| Crystal | Symmetry | System | Method | Remark | Result |
|---|---|---|---|---|---|
| F occupying the oxygen site in underdense a-InGaZnO4 (ρ = 5.53 g cm⁻³) | - | O site with d(O–Ga) = 1.81 Å, d(O–Zn) = 1.92 Å, d(O–In) = 2.13 Å in the defect-free cell | HISS | a learned potential made the glass; not checked against measurements; one site in one model | transition level below conduction band (+1/-1) -0.02 eV |
| amorphous SiO2 (densified) | - | one Ne atom, most stable site in a single supercell, center 2.8 Å from the nearest unperturbed host atom, shortest guest–host distance d(Ne–O) = 2.83 Å | r²SCAN on r²SCAN+rVV10 geometries | not checked against measurements; the glass is a bond-switching model | solution energy (from the free gas, negative if bound) -0.03 eV |
| initially bare Si0.5Ge0.5(100), with buckled dimers (p(2×2)), after adsorbing 4.9 HCl per nm² | - | removal of one surface atom as GeCl4(g), periodic surface cell, 1.23 nm² in area | RPBE//r²SCAN+rVV10 | not checked against measurements; a rebuilt layer, which a real surface needn't reach; an upper bound; one random arrangement of the alloy | removal energy (at the easiest site found, with any ligands taken from the surface) 3.38 eV |
| BH/Ru(10-11) adsorption system | - | - | rev-vdW-DF2 | - | net Bader charge on the adsorbate -0.14 e; work function change on adsorption (one adsorbate per 0.93 nm²) 0.07 eV; highest harmonic wavenumber of the adsorbate 2393 cm-1 |
| ferroelectric orthorhombic HfO2 | - | carbon-on-oxygen substitution paired with an oxygen vacancy defect, charge -1, spin 1/2, on the O site with 3 Hf at a mean 2.10 Å and the O site with 4 Hf at a mean 2.18 Å, about C1 symmetry, nucleus: C with 4 Hf at 2.08 to 2.17 Å, part of the defect, 4.42 Å from the atom with the most spin | DFT-HSE06 | this charge is never the stable one; the electron may be partly the host's own | principal ¹³C hyperfine value (smallest in size) 5.96 MHz; principal ¹³C hyperfine value (middle in size) 6.43 MHz; principal ¹³C hyperfine value (largest in size) 22.3 MHz; core-polarization part of the isotropic ¹³C hyperfine coupling -5.14 MHz |
| α-Al2O3 | R-3c | K on Al's site | DD-RSH-CAM | - | distance from the K atom to its nearest neighbour, O (charge 0) 2.15 Å; displacement of the K atom from the lattice site (charge 0) 0.53 Å; distance from the K atom to its nearest neighbour, O (charge -1) 2.12 Å; displacement of the K atom from the lattice site (charge -1) 0.52 Å; distance from the K atom to its nearest neighbour, O (charge -2) 2.14 Å; displacement of the K atom from the lattice site (charge -2) 0.47 Å |
| clean Si(001)-(2×1) surface | - | band of the twist of SiH2 bonded to Ge and Si (mixed with the rock of SiH3 bonded to Si; one mode per cell) at the reacting site after the step Si2H6(g) → Si2H5* + H* (at neighbouring atoms of two dimers in one row (bare Si and bare Ge)), computational cell 2.4 nm² in area | DFT-PBEsol | not checked against measurements; the product may have lower forms | infrared intensity (per cell, field normal to the surface) 0.1 km/mol |
| acac/Ir(111) | - | 1.03 nm² cell, acac: acetylacetonate | rev-vdW-DF2 | not checked against measurements | mean formation energy per adsorbate (1.0 per nm², against CH4(g), H2O(g) and H2(g)) 4.19 eV; mean formation energy per adsorbate (1.9 per nm², against CH4(g), H2O(g) and H2(g)) 4.14 eV; mean formation energy per adsorbate (2.9 per nm², against CH4(g), H2O(g) and H2(g)) 4.45 eV; mean formation energy per adsorbate (3.9 per nm², against CH4(g), H2O(g) and H2(g)) 4.56 eV |
| cyclo[C(CC)CHCHCHCHCH]_ads → cyclo[C(CC)CCHCHCHCH]_ads + H_ads at the molybdenum (111) surface | - | - | harmonic transition-state theory on RPBE//rev-vdW-DF2 | a lower minimum than the products' lies just after the saddle | log10 of the backward rate constant in s⁻¹ (300 °C, per site at unit coverages) 4.3 |
| a-In–Ga–Zn–O with cation ratio In:Ga:Zn = 4:1:1 | - | O atom (neighbours Ga at 1.81 Å (which has 4 O), In at 2.18 Å (6 O), In at 2.20 Å (5 O); 2.52 Å from the defect) at an O vacancy (charge +2; the missing O was bonded to 3 In and 1 Ga; nearest metals In at 2.2 Å, Ga at 2.2 Å, In at 2.4 Å, In at 2.7 Å and Zn at 3.0 Å), broadening of 1 eV, energy axis shifted so the ZnO peak matches experiment | r²SCAN with half a core hole | such values missed their lab check; a learned potential made the glass; includes a lasting rearrangement of the glass | onset of the O K-edge absorption (where the cross-section reaches 0.25 Mb) 531.31 eV; centroid of the O K-edge absorption (over 528 to 548 eV) 538.45 eV; peak energy of the O K-edge absorption (1st of 3 peaks) 534.2 eV; peak energy of the O K-edge absorption (2nd of 3 peaks) 538.9 eV; peak energy of the O K-edge absorption (3rd of 3 peaks) 546.0 eV |
| Cl at the [1-10]-tilt Σ11 (332) symmetric grain boundary in fcc Cu | - | on Cu sites, solute coverage 3.34 atoms/nm² | r²SCAN + Landauer transport | this method missed its lab check on pure metals' clean boundaries; the solute changed the boundary's structure; may not be converged | specific resistance added to the clean boundary's 0.333 fΩ m²; specific resistance 0.515 fΩ m²; mean electron reflection probability 36.6 %; Landauer conductance per area 0.7113 ×10¹⁵ S/m² |
| β-Si3N4(0001) with 6.0 NH2 and 6.0 NH per nm² | - | etch step (*N)SiF3 + NH3(g) → *NH + SiF3(NH2)(g) (NH3 breaking the last Si-N back bond; once the site has reacted with 2 HF), 1.50 nm² cell | ωB97M-V//r²SCAN+rVV10 with a CCSD(T) cluster correction | not checked against measurements | adsorption energy before reaction (negative if bound) -0.53 eV; reaction energy (from the separated reactants to the separated products) 0.23 eV |